Calculated properties

Ti4SiN3 in P63/mmc / r2SCAN, for the best-conducting or the mean polarisation (remark: above a zero of ε1 at 3.35 eV that is too damped to count) / first plasmon energy Ep (best-conducting or mean polarisation) 14.20 eV
Hf3TiC4 in Pm-3m, #221 / r2SCAN, for the best-conducting or the mean polarisation (remark: above a zero of ε1 at 1.01 eV that is too damped to count) / first plasmon energy Ep (best-conducting or mean polarisation) 10.29 eV
Pd2Te in Pnma, #62 / r2SCAN, for the best-conducting or the mean polarisation (remark: above a zero of ε1 at 2.68 eV that is too damped to count) / first plasmon energy Ep (best-conducting or mean polarisation) 15.33 eV
Ti4NiBi2 in I4/mcm / r2SCAN+rVV10, for the best-conducting or the mean polarisation / first plasmon energy Ep (best-conducting or mean polarisation) 16.84 eV